formula & symmetry & case & theory & remark & Seebeck coefficient at 600 K and a carrier concentration of 1e+18 cm⁻³ [μV/K] & Seebeck coefficient at 600 K and a carrier concentration of 1e+19 cm⁻³ [μV/K] & Seebeck coefficient at 600 K and a carrier concentration of 1e+20 cm⁻³ [μV/K] & Seebeck coefficient at 600 K and a carrier concentration of 1e+21 cm⁻³ [μV/K] \\
\hline
BaMg(CO3)2 & R-3m & electrons & HSE06 + spin-orbit coupling & - & -606 & -410 & -224 & -82 \\
Ba1 O7 U2 & I4$_1$/amd, #141 & hole-type charge carriers & HSE06 + spin-orbit coupling & The holes are so heavy that they may hop rather than move in bands, which the calculation assumes & 840 & 641 & 443 & 243 \\